First-principles data

With r2SCAN, we obtain for CaSc$_3$B$_4$O$_{12}$ (#155) a mean net atomic charge of Ca from Bader analysis of 1.68 e, a mean net atomic charge of Sc from Bader analysis of 2.18 e, a mean net atomic charge of B from Bader analysis of 2.43 e and a mean net atomic charge of O from Bader analysis of -1.49 e.
Calculations on CsLiMoO$_4$ (cesium lithium molybdate) (#173) with r2SCAN yield a m$_e$* (DOS) of 14 m_0, a conduction band effective density of states N$_c$ at room temperature of 1.3e+21 cm⁻³, an energy separation between the two lowest conduction bands of 0.00 eV, a hole mass of 9.6 m_0, a hole density-of-states effective mass of 21 m_0 and a N$_V$ (300 K) of 2.4e+21 cm⁻³.
With r2SCAN+rVV10, we obtain for CrCuBaTe$_3$ (#63) an average volume of barium atoms by Bader partitioning of 27.1 Å^3, an average volume of copper atoms by Bader partitioning of 14.8 Å^3, an average volume of chromium atoms by Bader partitioning of 13.1 Å^3 and an average volume of tellurium atoms by Bader partitioning of 36.3 Å^3.
Calculations on Sn$_4$Pd$_3$MnSr$_2$ (#115) with r2SCAN yield a plasma frequency ω$_p$ of 4.22 eV, a v$_F$,rms of 5.97 ×10⁵ m/s, a λ × ρ$_0$ of 16.9 ×10⁻¹⁶ Ω m², a minimum plasma frequency of 2.16 eV, a plasma frequency along the direction where it is highest of 4.94 eV and an electrical resistivity times electron mean free path (ρ·λ) for transport along the best axis of 12.3 ×10⁻¹⁶ Ω m².
Calculations on CuRhMg$_3$ (#63) with r2SCAN yield an interband imaginary permittivity ε″ at 3 eV of 10 and an interband imaginary permittivity ε″ at 5 eV of 3.7.
Calculations on Cu$_4$YCaSi$_4$ (#123) with r2SCAN yield an enthalpy of formation of -0.53 eV atom⁻¹.
With r2SCAN, we obtain for HfY (#187) a N(E$_F$) of 1.33 per eV per atom.
Calculations on GaCu$_5$Ni$_2$ (#55) with r2SCAN yield a nearest-neighbour bond length d(Ni–Ga) of 2.45 Å and a distance between nearest copper atoms of 2.49 Å.